{"compound": "amorphous SiC:H with a hydrogen content of 42 at.% (simulation cell Si40C44H60)", "system": "reaction Si-H + H2O → Si-OH + H2 of one molecule with one Si-H bond, avg. over 3 typical bond sites", "method": "rev-vdW-DF2 on r²SCAN+rVV10 geometries", "remark": "barely checked against measurements; the glass is a bond-switching model; probably about 0.2 eV too low, to judge by coupled cluster on molecules", "barrier height ΔE‡ relative to the infinitely separated molecule and glass [eV]": 2.04, "energy barrier relative to the most stable pre-reaction complex at the bond [eV]": 2.24}
{"compound": "AlN(0001) surface terminated by NH2 on three quarters of the top Al and by NH3 on the remaining quarter", "system": "reaction MoO2Br2 → MoO2Br2* (in which the surface's N-H bond parts), in-plane cell area 1.00 nm²", "method": "rev-vdW-DF2//r²SCAN+rVV10", "remark": "r2SCAN+rVV10 missed its lab check on barriers; the polar slab has an unscreened field", "apparent activation energy relative to the separated reactants [eV]": 0.13}
{"compound": "amorphous Al2O3 with 7.2 OH per nm²", "system": "reaction O-H* + Hf(NMe2)4 → O-Hf(NMe2)3* + HNMe2 (Hf(NMe2)4 = tetrakis(dimethylamido)hafnium) at a full inhibitor layer of acetic acid (bound by AcOH + OH* → C2H3O2* + H2O; 5.4 per nm²), 1.11 nm² cell", "method": "optB88-vdW//r²SCAN+rVV10", "remark": "not checked against measurements; one patch of a glass that a learned potential made; the reference layer relaxed to a lower form; the slab has a lower form", "apparent activation energy relative to the separated reactants [eV]": 0.88, "activation energy Ea referenced to the adsorbed state [eV]": 2.12}
{"compound": "bare Ru(0001)", "system": "reaction Hf(NEtMe)4 → C12H31HfN4* + H* (by C-H scission; Hf(NEtMe)4 = tetrakis(ethylmethylamido)hafnium) at a full inhibitor layer of acetic acid (bound by AcOH → C2H3O2* + ½ H2; 7.6 per nm²), less one molecule per cell,, 1.57 nm² cell", "method": "optB88-vdW//r²SCAN+rVV10", "remark": "not checked against measurements", "apparent activation energy relative to the separated reactants [eV]": 0.41, "activation energy Ea referenced to the adsorbed state [eV]": 1.35, "transition-state destabilization by the inhibitor (positive if raised), inhibited minus uninhibited surface at their respective best sites [eV]": 3.03, "reaction energy to the adsorbed products, relative to the separated reactants [eV]": 0.29}
{"compound": "Si44N62H26 supercell representing amorphous SiN:H with 20 at% H", "system": "reaction Si-H + CH3OH → Si-OCH3 + H2 of one molecule with one Si-H bond, avg. over 3 typical bond sites", "method": "r²SCAN on r²SCAN+rVV10 geometries", "remark": "barely checked against measurements; the glass is a bond-switching model; probably about 0.2 eV too low, to judge by coupled cluster on molecules", "barrier height ΔE‡ relative to the infinitely separated molecule and glass [eV]": 2.39, "energy barrier relative to the most stable pre-reaction complex at the bond [eV]": 2.13}
{"compound": "amorphous Si3N4 film surface with NH2 and NH site densities of 4.3 and 4.3 nm⁻², respectively", "system": "reaction N-H* + HfCp2Cl2 → N-Hf(C5H5)2Cl* + HCl (HfCp2Cl2 = dichlorobis(cyclopentadienyl)hafnium) at a full inhibitor layer of acetylacetone (enol) (bound by Hacac + NH2* → C5H7O2* + NH3; 3.4 per nm²), in-plane cell area 1.16 nm²", "method": "rev-vdW-DF2//r²SCAN+rVV10", "remark": "not checked against measurements; from a constrained structure, not a true saddle; its edge-sharing tetrahedra may be unusually reactive; one patch of a glass that a learned potential made; the slab has a lower form", "apparent activation energy relative to the separated reactants [eV]": 8.26, "activation energy Ea referenced to the adsorbed state [eV]": 8.95, "transition-state destabilization by the inhibitor (positive if raised), inhibited minus uninhibited surface at their respective best sites [eV]": 8.20}
{"compound": "bare Cu(111)", "system": "reaction Ru(tmm)(CO)3 → Ru(tmm)(CO)2* + CO* (Ru(tmm)(CO)3 = tricarbonyl(trimethylenemethane)ruthenium) at a full inhibitor layer of aniline (bound by aniline → C6H6N* + ½ H2; 5.4 per nm²), less one molecule per cell,, 1.48 nm² cell", "method": "optB88-vdW//r²SCAN+rVV10", "remark": "not checked against measurements; a surface atom is drawn up, over an unknown barrier; from a constrained structure, not a true saddle", "apparent activation energy relative to the separated reactants [eV]": 2.42, "activation energy Ea referenced to the adsorbed state [eV]": 3.06, "transition-state destabilization by the inhibitor (positive if raised), inhibited minus uninhibited surface at their respective best sites [eV]": 2.46}
{"compound": "amorphous Ta2O5 with 4.7 OH per nm²", "system": "reaction O-[C5H13O2Si]* + MoO2Cl2 → O-MoO2Cl* + [C5H13O2Si]Cl at a full inhibitor layer of trimethoxy(propyl)silane (bound by Si(nPr)(OMe)3 + H* → SiC5H13O2* + CH4O; 1.6 per nm²), less one molecule per cell,, 1.27 nm² cell", "method": "HSE06-D3(BJ)//r²SCAN+rVV10", "remark": "not checked against measurements; an unconfirmed saddle; one patch of a glass that a learned potential made; the slab has a lower form", "apparent activation energy relative to the separated reactants [eV]": 0.76, "activation energy Ea referenced to the adsorbed state [eV]": 2.07}
{"compound": "OH-terminated amorphous HfO2 (6.7 OH nm⁻²)", "system": "reaction O-H* + HfCp(NMe2)3 → O-Hf(C5H5)(NMe2)2* + HNMe2 (HfCp(NMe2)3 = (cyclopentadienyl)tris(dimethylamido)hafnium) at a full inhibitor layer of pivalic acid (bound by tBuCOOH + OH* → C5H9O2* + H2O; 3.3 per nm²), in-plane cell area 1.19 nm²", "method": "rev-vdW-DF2//r²SCAN+rVV10", "remark": "not checked against measurements; a surface atom is drawn up, over an unknown barrier; an unconfirmed saddle; one patch of a glass that a learned potential made", "apparent activation energy relative to the separated reactants [eV]": 2.07, "activation energy Ea referenced to the adsorbed state [eV]": 2.67, "transition-state destabilization by the inhibitor (positive if raised), inhibited minus uninhibited surface at their respective best sites [eV]": 3.47}
{"compound": "porous methylated silica glass (SiCOH) containing two CH3 groups per three Si (modeled by Si27C18O45H54)", "system": "reaction Si-O + H2O → Si-OH + H-O of one molecule with one Si-O bond, single typical site: bond length 1.63 Å, Si under attack with 3 O and 1 C neighbors, departing O with 2 Si neighbors and a bond angle of 134°", "method": "r²SCAN on r²SCAN+rVV10 geometries", "remark": "barely checked against measurements; the glass is a bond-switching model; probably about 0.2 eV too low, to judge by coupled cluster on molecules", "barrier height ΔE‡ relative to the infinitely separated molecule and glass [eV]": 1.44, "energy barrier relative to the most stable pre-reaction complex at the bond [eV]": 1.73}
{"compound": "organosilicate glass (SiCOH) with CH3/Si = 1 (Si22C22O33H66 model)", "system": "reaction Si-O + HF → Si-F + H-O of one molecule with one Si-O bond, attack on Si bonded to 3 O and 1 C, cleaving one 1.63 Å bond to O that bridges 2 Si at 132°, site chosen for low TS energy", "method": "rev-vdW-DF2 on r²SCAN+rVV10 geometries", "remark": "barely checked against measurements; the glass is a bond-switching model; probably about 0.2 eV too low, to judge by coupled cluster on molecules; the highest of 2 saddles; a higher saddle may lie on the way", "barrier height ΔE‡ relative to the infinitely separated molecule and glass [eV]": 0.55, "energy barrier relative to the most stable pre-reaction complex at the bond [eV]": 1.08}
{"compound": "Si32C16O48H32 model of organosilicate glass (SiCOH) in which one bridge in four is CH2", "system": "reaction Si-C + HCl → Si-Cl + H-C of one molecule with one Si-C bond, one representative site, d(Si–C) = 1.86 Å, attacked Si bound to 2 O + 2 C, leaving C to 2 H + 2 Si, ∠Si–C–X = 107°, 110°, 115°", "method": "r²SCAN on r²SCAN+rVV10 geometries", "remark": "barely checked against measurements; the glass is a bond-switching model; probably about 0.2 eV too low, to judge by coupled cluster on molecules", "barrier height ΔE‡ relative to the infinitely separated molecule and glass [eV]": 2.06, "energy barrier relative to the most stable pre-reaction complex at the bond [eV]": 1.75}
{"compound": "methylated a-SiO2 slab modeling SiOCH, bearing 2.8 Si-CH3 groups and 1.4 OH groups per nm²", "system": "reaction [C2H3O2]* + Ru(dmbd)(CO)3 → [C2H3O2]Ru(dmbd)(CO)2* + CO (Ru(dmbd)(CO)3 = tricarbonyl(2,3-dimethylbutadiene)ruthenium) at a full inhibitor layer of acetic acid (bound by AcOH + OH* → C2H3O2* + H2O; 0.7 per nm²), in-plane cell area 1.45 nm²", "method": "optB88-vdW//r²SCAN+rVV10", "remark": "not checked against measurements; from a constrained structure, not a true saddle; one patch of a glass that a learned potential made; the slab may have a lower form", "apparent activation energy relative to the separated reactants [eV]": 1.02, "activation energy Ea referenced to the adsorbed state [eV]": 1.86}
{"compound": "pristine Mo(110)", "system": "reaction Mo(NtBu)2(NMe2)2 → Mo(NtBu)2(NMe2)* + NMe2* (Mo(NtBu)2(NMe2)2 = bis(tert-butylimido)bis(dimethylamido)molybdenum) at a full inhibitor layer of butanethiol (bound by BuSH → C4H9S* + ½ H2; 5.9 per nm²), in-plane cell area 1.54 nm²", "method": "optB88-vdW//r²SCAN+rVV10", "remark": "not checked against measurements; a surface atom is drawn up, over an unknown barrier; its electronic state is in doubt; the top may be a constrained point on the way into the layer", "apparent activation energy relative to the separated reactants [eV]": 6.99, "transition-state destabilization by the inhibitor (positive if raised), inhibited minus uninhibited surface at their respective best sites [eV]": 11.01}
{"compound": "bare (100) face of TiN", "system": "reaction MoO2Br2 → MoO2Br* + Br* at a full inhibitor layer of bis(dimethylamino)dimethylsilane (bound by SiMe2(NMe2)2 → SiC4H12N* + C2H6N*; 1.1 per nm²), less one molecule per cell,, in-plane cell area 1.78 nm²", "method": "optB88-vdW//r²SCAN+rVV10", "remark": "not checked against measurements; its electronic state is in doubt", "apparent activation energy relative to the separated reactants [eV]": -3.93, "activation energy Ea referenced to the adsorbed state [eV]": 0.66, "transition-state destabilization by the inhibitor (positive if raised), inhibited minus uninhibited surface at their respective best sites [eV]": -0.22, "reaction energy to the adsorbed products, relative to the separated reactants [eV]": -4.07}
{"compound": "Cu2O(100) with 5.6 bridging OH per nm² (a model of copper's native oxide)", "system": "reaction O-H* + AlMe2(OiPr) → O-AlMe(OiPr)* + CH4 (AlMe2(OiPr) = isopropoxodimethylaluminium), 1.43 nm² cell", "method": "rev-vdW-DF2//r²SCAN+rVV10", "remark": "r2SCAN+rVV10 missed its lab check on barriers", "apparent activation energy relative to the separated reactants [eV]": -0.87}